wurtzite gallium nitride (P6₃mc, no. 186), Sc–Mn defect pair (ScGa–MnGa), charge +1, spin 3/2, about Cs symmetry, nucleus: Ga with 4 N at 1.92 to 1.97 Å, 3.24 Å from the atom with the most spin, mean of 2 alike by PBEsol on HSE06 geometries (remark: the isotropic part lacks core polarization) → gallium-69 contact hyperfine constant 22.2 MHz, ⁶⁹Ga anisotropic hyperfine parameter b (A∥ = a + 2b) 2.08 MHz
beta-gallium(III) oxide (C2/m, no. 12), Li–Cl defect pair (LiGa–ClO), charge 0, spin 1/2, on the Ga site with 4 O at a mean 1.84 Å and the O site with 3 Ga at a mean 1.91 Å, about C1 symmetry, nucleus: Ga with 6 O at 1.92 to 2.08 Å, 2.0 Å from the atom with the most spin by r²SCAN on HSE06 geometries (remark: the isotropic part lacks core polarization; in a test radical the isotropic part was over 25% off the all-electron value) → gallium-69 contact hyperfine constant -57.6 MHz, ⁶⁹Ga anisotropic hyperfine parameter b (A∥ = a + 2b) -0.53 MHz